Calculated properties

Q: What does LDA give for CaCs₂I₂Cl₂ (No. 139)?
A: The atomic volume is 42.4 A^3/atom.

Task: estimate the r2SCAN result for AlYF₆ (No. 225) (-3% biaxial strain in the (001) plane).
Answer: atomic volume 14.9 A^3/atom

Task: estimate the PBEsol result for Ag2InGaSeTe3 (P1) (at 2 GPa).
Answer: atomic volume 28.8 A^3/atom

Q: What does MACE-MPA-0 (machine-learned potential) give for Ti₂PbMgO₆ (No. 25)?
A: The atomic volume is 13.7 A^3/atom.

Q: What does r2SCAN give for CuMoFr₂I₆ (No. 225) (remark: not the ground state)?
A: The atomic volume is 38.4 A^3/atom.

Task: estimate the r2SCAN result for GaHgS₂ (No. 140) (remark: doubtful: two programs disagree under PBEsol).
Answer: atomic volume 22.7 A^3/atom

Task: estimate the r2SCAN result for Zn₂PdCoN (No. 123).
Answer: atomic volume 12.1 A^3/atom

Task: estimate the r2SCAN result for ordered RbCd₀.₅Zn₀.₅As (No. 187).
Answer: atomic volume 30.6 A^3/atom